Simulation summary

amorphous InGaZnO4 of low density (5.53 g/cm³), In atom (bonded to 6 O; 2.90 Å from the defect) at an O vacancy holding two H (charge +2; as one H on metal and a hydroxyl; the missing O was bonded to 2 In, 1 Ga and 1 Zn; nearest metals Ga at 1.7 Å, Zn at 2.0 Å, In at 2.6 Å, In at 2.9 Å and Ga at 3.1 Å) / DFT-r2SCAN (remark: such values missed their lab check, which had only other elements; a learned potential made the glass) / ¹¹⁵In C_Q: -200 MHz / electric-field-gradient (EFG) asymmetry η: 0.85